First-principles data

[LDA] BiNbTe3Se (space group Pmn21) (remark: doubtful: it includes the strain energy of another functional's geometry): enthalpy of mixing ΔH_mix from the Pmn21 end members BiNbTe₄ and BiNbSe₄ = 9.763 meV atom⁻¹